Calculated properties

MS1 gives fcc Ar (pressure: 2 GPa) (remark: doubtful) a directional harmonic mean hole mass ⟨1/mh*⟩⁻¹ of 1.916 m₀.
r²SCAN predicts that niningerite (MgS) has a directional harmonic mean hole mass ⟨1/mh*⟩⁻¹ of 0.526 m₀.
TM gives Al2InP3 in C2/m (pressure: 1.5 GPa) (remark: doubtful) a directional harmonic mean hole mass ⟨1/mh*⟩⁻¹ of 0.371 m₀.
LAK predicts that Pb2Zn2SeTe3 in P-4m2 has a directional harmonic mean hole mass ⟨1/mh*⟩⁻¹ of 0.459 m₀.
GGA-PBEsol predicts that Hg2PdK2Cl8 in C2/m (biaxially strained by +3% in the (100) plane, cell otherwise fixed) (remark: doubtful) has a directional harmonic mean hole mass ⟨1/mh*⟩⁻¹ of 2.981 m₀.
r²SCAN predicts that BaS in Pm-3m (at 1.5 GPa) (remark: doubtful) has a directional harmonic mean hole mass ⟨1/mh*⟩⁻¹ of 0.475 m₀.
GGA-PBEsol predicts that BiSr2TlO5 in Immm has a directional harmonic mean hole mass ⟨1/mh*⟩⁻¹ of 1.040 m₀.
r²SCAN predicts that Ti2Ca3O7 in Imm2 has a directional harmonic mean hole mass ⟨1/mh*⟩⁻¹ of 1.335 m₀.
r²SCAN predicts that MoWZn2N4 in P-6m2 has a directional harmonic mean hole mass ⟨1/mh*⟩⁻¹ of 0.726 m₀.
DFT-LDA predicts that C5H5ClIP in P21/m (remark: doubtful) has a directional harmonic mean hole mass ⟨1/mh*⟩⁻¹ of 2.399 m₀.
r²SCAN gives GaIn6ScN8 in P3m1 a directional harmonic mean hole mass ⟨1/mh*⟩⁻¹ of 0.313 m₀ and a median optical excitation energy of 5.349 eV.
r²SCAN gives Bi2PtCs2 in Cmcm (remark: doubtful) a directional harmonic mean hole mass ⟨1/mh*⟩⁻¹ of 1.141 m₀.
r²SCAN gives LuSr2SbO6 in C2/m (remark: doubtful) a directional harmonic mean hole mass ⟨1/mh*⟩⁻¹ of 1.409 m₀.
BLYP predicts that ordered Sn0.75Si0.25O2 in C222 has a directional harmonic mean hole mass ⟨1/mh*⟩⁻¹ of 3.059 m₀.
r2SCAN+D3(BJ) predicts that C14H12N2Se4 in P-1 (pressure: 2 GPa) (remark: doubtful) has a directional harmonic mean hole mass ⟨1/mh*⟩⁻¹ of 2.113 m₀.
TM predicts that C16H12N2O8PtS4 in P-1 (at 6 GPa) (remark: doubtful) has a directional harmonic mean hole mass ⟨1/mh*⟩⁻¹ of 7.966 m₀.
TASK predicts that ordered Mg0.5Zn0.5S in Pmc21 (under uniaxial strain of -2.4% in the [010] direction) has a directional harmonic mean hole mass ⟨1/mh*⟩⁻¹ of 0.780 m₀.
r²SCAN predicts that SnBa2Te3 in C2/c (pressure: 4.5 GPa) has a directional harmonic mean hole mass ⟨1/mh*⟩⁻¹ of 0.718 m₀.
HSE gives Sn4PdNiOs2Ta4 in I-4 ((001)-plane biaxial strain: +3%) (remark: doubtful) a directional harmonic mean hole mass ⟨1/mh*⟩⁻¹ of 0.992 m₀.
rev-vdW-DF2 predicts that IBr3 in P-1 (on the lattice of ICl3) has a directional harmonic mean hole mass ⟨1/mh*⟩⁻¹ of 1.623 m₀.
r²SCAN predicts that CuLi2Cl3 in I4/mmm has a directional harmonic mean hole mass ⟨1/mh*⟩⁻¹ of 0.941 m₀.
DFT-LDA gives ordered Ga0.75Al0.25N in P3m1 a directional harmonic mean hole mass ⟨1/mh*⟩⁻¹ of 0.637 m₀.
TASK gives AuS2Cl in C2221 (+0.5% uniaxial strain along [100]) a directional harmonic mean hole mass ⟨1/mh*⟩⁻¹ of 1.455 m₀.
r²SCAN gives MgTlSbBr6 in P312 (pressure: 0.5 GPa) a directional harmonic mean hole mass ⟨1/mh*⟩⁻¹ of 1.667 m₀.
rVV10 predicts that n-butane (C4H10) (pressure: 1 GPa) (remark: doubtful) has a directional harmonic mean hole mass ⟨1/mh*⟩⁻¹ of 3.845 m₀.
vdW-DF-cx predicts that NaSbV4O12 in P-1 ((001)-plane biaxial strain: +3%) (remark: doubtful) has a directional harmonic mean hole mass ⟨1/mh*⟩⁻¹ of 4.870 m₀.
HLE16 predicts that C24H56BiI9N4 in P-1 (ε = +3% along [010], all other strain components zero) has a directional harmonic mean hole mass ⟨1/mh*⟩⁻¹ of 4.990 m₀.
SCAN predicts that TaPbNO2 in P4mm has a directional harmonic mean hole mass ⟨1/mh*⟩⁻¹ of 0.380 m₀.
rev-vdW-DF2 gives Hf2TeSe6 in P-31m a directional harmonic mean hole mass ⟨1/mh*⟩⁻¹ of 0.426 m₀.
r²SCAN gives WZnO4 in P2/c (remark: doubtful) a directional harmonic mean hole mass ⟨1/mh*⟩⁻¹ of 1.614 m₀.
HLE16 predicts that BiLuC3N6 in R3 ((0001)-plane biaxial strain: +2%) (remark: doubtful) has a directional harmonic mean hole mass ⟨1/mh*⟩⁻¹ of 2.459 m₀.
r²SCAN gives Zn3HgCdTe5 in R3m a directional harmonic mean hole mass ⟨1/mh*⟩⁻¹ of 0.197 m₀.